Calculated properties

When a surface Ga atom (bonded to 3 O, and to Co of the adsorbate; 1.9 Å below the adsorbate-free surface's top heavy atom) beside intact adsorbed CoCp(CO)2 on bare amorphous InGaZnO4 substrate (surface coverage 0.86 nm⁻²) is calculated with r2SCAN ΔSCF on r2SCAN+rVV10 geometries (remark: its lab check passed, but had no case like this; one small patch, and a learned potential made the glass; a bond of the surface opens), the Ga 2p3/2 relative binding energy (substrate line set to zero) is -0.46 eV, the Ga 2p3/2 XPS shift due to initial-state effects, measured from the substrate's own peak is -0.10 eV and the Ga 2p3/2 final-state shift vs. the substrate line is -0.36 eV.